Computed values

Within CCSD(T)//ωB97X-D3(BJ), the gas-phase DEA reaction RuFCl + e⁻ → RuCl⁻ + F (remark: not checked against measurements) is found to have a thermochemical threshold Eth(0 K) of 3.42 eV. the gas-phase dissociative ionization e⁻ + Si(NMe2)(OMe)3 → Si(OMe)3⁺ + NMe2 + 2 e⁻ was studied in B2GP-PLYP-D3(BJ)//ωB97X-D3(BJ) (remark: not checked against measurements), where its thermochemical threshold Eth(0 K) equals 10.34 eV. the gas-phase dissociative ionization e⁻ + nPrCHO → CH2CH2CHO + CH3⁺ + 2 e⁻ (parent molecule: butanal) was studied in ωB97M-V//ωB97X-D3(BJ), where its thermochemical threshold Eth(0 K) equals 13.52 eV. the gas-phase dissociative electron attachment e⁻ + CBr → C⁻ + Br was studied in PBE0-D3(BJ)//ωB97X-D3(BJ) (remark: not checked against measurements), where its thermochemical threshold Eth(0 K) equals 2.16 eV.